| Formula | Method | TS C···H distance (bond cleavage) [Å] | ν‡ (magnitude of the imaginary frequency, fixed slab) [cm-1] | net adsorbate charge at the transition state from Bader analysis [e] | Zero-point energy contribution to the forward activation barrier [eV] |
|---|---|---|---|---|---|
| surface reaction CH3CH(CH3)NC(CH2)NCH(CH3)CH3* → CH3CH(CH3)NC(CH2)NC(CH3)CH3* + H* over η2-CuAl(001) (Al/Cu termination, b < c < a setting) | rev-vdW-DF2 | 1.94 | 414 | -1.91 | -0.22 |